wz-AlN:Mg,Zr with 16.7% Mg and 16.7% Zr as percentages of all cation sites ((0001) film at +2% biaxial strain, one quasi-random Al32Mg8Zr8N48 cell) was studied in r2SCAN+rVV10, where its mean Z*_⊥(Al), perpendicular to c equals 2.62 e, its mean c-axis Born effective charge of Al equals 2.79 e, its mean Z*_⊥(Mg), perpendicular to c equals 1.84 e, its mean c-axis Born effective charge of Mg equals 2.06 e, its mean Z*_⊥(Zr), perpendicular to c equals 3.82 e and its mean c-axis Born effective charge of Zr equals 4.34 e.

the transition state for diffusion of H into the stepped Ru(10-15) surface (1.0 H atoms/nm², between its most stable site up to 2.15 Å deep and that 2.15 to 4.3 Å deep) was studied in rev-vdW-DF2, where its maximum displacement of the host atoms equals 0.25 Å and its deformation energy E_def of the host lattice equals 0.40 eV.

Within HSE06 ΔSCF on r2SCAN geometries, a Zn atom (neighbours O at 1.91, 1.93 and 1.99 Å; H at 1.73 Å; nearest metal Zn at 2.94 Å; 1.73 Å from the defect) at an O vacancy holding one H (charge -1; as H on metal; the missing O was bonded to 3 In and 1 Zn; nearest metals Zn at 1.9 Å, In at 2.2 Å, In at 2.2 Å, In at 2.8 Å and Zn at 3.5 Å) in a-In–Ga–Zn–O with cation ratio In:Ga:Zn = 2:1:1 (remark: not checked against measurements; a learned potential made the glass; it may ionize in a larger cell; metals trap two of the electrons, and in HSE06 such forms are almost never as stable as charge +1; without the cell's charged background, about 0.2 eV higher per unit of positive charge) is found to have a Zn 2p core-level binding energy shift relative to the Zn average in the defect-free film of 0.25 eV.

Within scalar-relativistic r2SCAN, an isolated pair of neutral Cr and Sn atoms (lowest electronic state found) is found to have an energy spacing of the two most stable electronic configurations identified at an interatomic distance of 0.3 Å of 0.35 eV, an energy spacing of the two most stable electronic configurations identified at an interatomic distance of 0.5 Å of 0.61 eV, an energy spacing of the two most stable electronic configurations identified at an interatomic distance of 0.6 Å of 0.60 eV, an energy spacing of the two most stable electronic configurations identified at an interatomic distance of 0.9 Å of 0.71 eV, an energy spacing of the two most stable electronic configurations identified at an interatomic distance of 1 Å of 0.18 eV and an energy spacing of the two most stable electronic configurations identified at an interatomic distance of 1.1 Å of 0.46 eV.

Within PBE0-D3(BJ)//ωB97X-D3(BJ), the gas-phase dissociation ZrF4(AsH3) → ZrF3(AsH3) + F (remark: not checked against measurements) is found to have a bond dissociation energy at 0 K of 6.55 eV.

Within a collision-limit estimate on r2SCAN-D4//PBE0-D3(BJ) with Lindemann falloff, the gas-phase reaction SiH3I → SiH2I + H (remark: not checked against measurements) is found to have an upper bound on the rate constant as log10(k/s⁻¹), 300 °C, 100 Pa N2 of -18.3.

Within transition-state theory on r2SCAN+rVV10, dicarbonyl(methylcyclopentadienyl)(nitrosyl)molybdenum adsorbed on a full inhibitor layer of acetic acid (bound by AcOH → C2H3O2* + ½ H2; 5.6 per nm²), less one molecule per cell, on bare TiN(100) (1.78 nm² cell, gas at 10 Pa) (remark: not checked against measurements; its electronic state is in doubt; with estimated vibrations) is found to have a log10(equilibrium coverage) of the molecularly adsorbed species at 250 °C, as a fraction of sites and with reactions neglected of -3.6.

a freestanding (-101)-oriented monoclinic HfO2 (P21/c) thin film with a thickness of 8 cation layers (at +3% biaxial strain, bare) was studied in r2SCAN+rVV10 (remark: not checked against measurements), where its E_surf (mean of both faces, relative to the equally strained crystal) equals 1.7 J m-2, its energy with respect to strain-free monoclinic bulk (P21/c) equals 551.5 meV per cation, its energy of the bulk counterpart under the same strain above the strain-free bulk P21/c phase equals 75.2 meV per cation and its vacuum-level difference ΔE_vac between the two sides (absolute value) equals 0.00 eV.

Within HISS + transition-state theory with a kT/h prefactor, host O atom near the interface of a-Al2O3 on a-InGa3Zn2O8 (0.3 Å into the amorphous InGa3Zn2O8 from interface 1, total charge +1, reaction: O-H → H on another O, sought towards the channel's middle) (remark: one path at one site in one model; not checked against measurements) is found to have a log10 of the ZPE-corrected forward rate constant in s⁻¹ at 125 °C of 10.1, a log10 of the ZPE-corrected forward rate constant in s⁻¹ at 400 °C of 11.5, a base-10 logarithm of the reverse rate constant (s⁻¹) including zero-point energy at 125 °C of 4.7 and a base-10 logarithm of the reverse rate constant (s⁻¹) including zero-point energy at 400 °C of 8.3.

an O vacancy near the interface of SiO2 on Si0.5Ge0.5(001) at the in-plane lattice constant of Si (0.7 Å into the amorphous SiO2 from interface 2, at a site bonded to 2 Si) was studied in TASK (remark: one site in one model; one charge is only metastable; includes a wider rearrangement of the stack; the carrier is trapped on other atoms nearby; not converged with the cell's size; the same calculation in HSE06 missed its lab check), where its 0/-2 CTL relative to the Si0.5Ge0.5 VBM equals 1.65 eV and its -1/-2 CTL relative to the Si0.5Ge0.5 VBM equals 0.89 eV.

Within DD-PBE0, V_O containing one H in amorphous In_4Ga_1Zn_1O_x (mean over sites) (remark: a learned potential made the glass; not checked against measurements; leaves out levels buried in the valence band, so may be too shallow; some of its traps are shallow in r2SCAN, and may ionise in a larger cell) is found to have a filled Kohn-Sham defect level relative to the conduction band minimum, charge -1 of -1.41 eV.

Interstitial boron (B_i) in cubic Cu (copper) (space group Fm-3m, No. 225) (in the lowest form on its migration path) was studied in RPBE (remark: the same calculation in PBEsol missed its lab check), where its relaxation volume ΔV_rel equals 10.3 Å³.

the aqueous reaction H2O2 + SiH2(SiH3)2 → H2O + SiH(OH)(SiH3)2 (undissociated molecules at 1 mol/L in pure water, no explicit solvent) was studied in ωB97M-V/C-PCM//B3LYP-D4 (remark: checked against only a few measurements), where its Gibbs free energy of reaction at 25 °C equals -396.2 kJ/mol.

Within rev-vdW-DF2, Hf(CH3)2Cp2 adsorbed on Hf/N-terminated HfN(100) (remark: this method missed its lab check; the program warned about an electronic state) is found to have a ΔE_ads (negative for stable adsorption) of -1.07 eV and a formation energy (reference species: Hf(s), CH4(g), H2(g)) of 9.87 eV.

HfCp2Me2 adsorbed on Co(0001), with a full layer of H in fcc hollows (coverage 1.19 per nm², intact) was studied in vdW-DF2 (remark: not checked against measurements), where its binding energy to the surface (negative if bound) equals -0.62 eV.

interstitial H in amorphous Ga-Zn-O with an Ga/Zn atomic ratio of 2/1 (mean over sites) was studied in DD-PBE0 (remark: a learned potential made the glass; not checked against measurements), where its lowest single-hop barrier for proton transfer to another O, charge +1 equals 0.77 eV and its lowest single-hop barrier from metal-bound H to hydroxyl, charge state -1 equals 1.68 eV.

Titanium-site iron (Fe_Ti) in rutile (titanium(IV) oxide) (charge +1, spin 3/2, about C2v symmetry, nucleus: O with 1 Fe at 1.85 Å and 2 Ti at 1.98 to 2.07 Å, 1.85 Å from the atom with the most spin, mean of 4 alike) was studied in HSE06 hybrid DFT (remark: this charge is never the stable one; the ground state is unsure), where its ¹⁷O A_iso equals -4.81 MHz, its ¹⁷O axial hyperfine parameter b with A∥ = a + 2b equals 5.95 MHz, its ¹⁷O quadrupole coupling constant equals -6.00 MHz, its EFG asymmetry parameter η equals 0.51, its atomic spin population (Voronoi partitioning) equals 0.028 electrons and its atomic s spin population ρ_s (PAW sphere) equals 0.002 electrons.

the aqueous cleavage of the Si-O bond of Si(OH)3-OSi(OH)3 (a cluster model of SiO2) by two HF (3 further explicit waters, etchant at 1 mol/L, its parts already together, an alternative to the lowest path found, associative path) was studied in LC-ωPBE-D3(BJ)/SMD//B3LYP-D4 (remark: this method missed its lab check), where its ΔG‡(25 °C, largest rise from reactants or any earlier minimum) equals 55.4 kJ/mol.

Within transition-state theory on optB88-vdW//r2SCAN+rVV10, the reaction C6H5* + H2 → C6H6 + H* at a full inhibitor layer of benzenethiol (bound by PhSH → C6H5* + S* + ½ H2; 2.0 per nm²) on bare Mo(110) surface (1.54 nm² cell, gas at 10 Pa) (remark: r2SCAN+rVV10 missed its lab check on layers' densities and losses; a lower path may exist; the saddle may be that of another motion) is found to have an Arrhenius activation energy for reaction from the adsorbed state (250 °C) of 0.30 eV, a log10 k_fwd (k_fwd in s⁻¹, adsorbed reactant) at 250 °C of 8.2, a log10(k_rev/s⁻¹) at 250 °C of -3.6 and a log10 of the reaction probability at 250 °C of -4.5.

Within HISS + one-dimensional multiphonon theory with HSE06 coupling, the carbon–hydrogen complex (C_Si–H_i) in 4H-carborundum (space group P6_3mc, No. 186) (on the quasi-cubic site of Si, net spin 1 μB at charge 0 and 0 μB at charge -1) (remark: other routes probably dominate; depends on where the coupling is taken; such values missed their lab check badly, and real capture can be far faster) is found to have a σ_p (direct multiphonon, 300 K, q = -1) of 1.1e-23 cm².

Within LAK on r2SCAN geometries, a Ga atom (neighbours O at 1.82, 1.83 and 1.87 Å; H at 1.62 Å; nearest metal Ga at 3.05 Å; 1.62 Å from the defect) at an O vacancy holding one H (charge -1; as H on metal; the missing O was bonded to 1 In, 1 Ga and 1 Zn; nearest metals Ga at 1.8 Å, Zn at 1.9 Å, In at 2.6 Å, Ga at 2.8 Å and Ga at 3.4 Å) in low-density a-InGaZnO4 (ρ = 5.53 g/cm³) (remark: such values missed their lab check; a learned potential made the glass; metals trap two of the electrons, and in HSE06 such forms are almost never as stable as charge +1) is found to have a C_Q(⁷¹Ga) of 10.9 MHz and an EFG asymmetry parameter η of 0.35.

An H atom (neighbours Ga at 1.77 Å (which has 3 O), Zn at 1.86 Å (3 O), Zn at 2.02 Å (3 O); nearest O at 2.70 and 2.73 Å) at an O vacancy holding one H (charge 0; as H on metal; the missing O was bonded to 1 Ga and 3 Zn; nearest metals Ga at 1.8 Å, Zn at 1.9 Å, Zn at 2.2 Å, Zn at 2.7 Å and Zn at 3.3 Å) in amorphous In-Ga-Zn oxide (In:Ga:Zn = 1:3:6) was studied in LAK on r2SCAN geometries (remark: not checked against measurements; a learned potential made the glass; this form is never the stable one in HSE06), where its ¹H a_iso equals 3.8 MHz, its smallest-magnitude principal value of the ¹H hyperfine tensor equals 3.0 MHz, its ¹H A-tensor principal value (middle by absolute value) equals 3.1 MHz and its ¹H hyperfine coupling tensor principal component (largest in magnitude) equals 5.3 MHz.

A C atom (bonded to N and 3 C; C-N 1.47 Å, C-C 1.53 Å) of gaseous N,N'-di-tert-butylacetamidine (HtBu-amd) (isolated molecule) was studied in HSE06 ΔSCF on r2SCAN+rVV10 geometries, where its C 1s CEBE (vs. vacuum, calibrated to one measured line) equals 291.50 eV and its C 1s chemical shift referenced to the carbon atom bonded to 4 H in the free CH4 molecule equals 0.66 eV.

The reaction O-SiH2(NHtBu)* + H → O-SiH(NHtBu)* + H2 (hydrogen abstraction by a radical; following O-H* + SiH2(NHtBu)2 → O-SiH2(NHtBu)* + tBuNH2; the grafted Si is bonded to one O of the surface) on OH-terminated α-cristobalite SiO2(101) with 4.9 OH nm⁻² as single silanols (1.63 nm² cell) was studied in rev-vdW-DF2//r2SCAN+rVV10 (remark: not checked against measurements), where its energy of the separated products relative to the separated reactants equals -0.78 eV, its energy of the adsorbed products relative to the separated reactants, prior to desorption equals -0.84 eV and its gaseous product desorption energy equals 0.06 eV.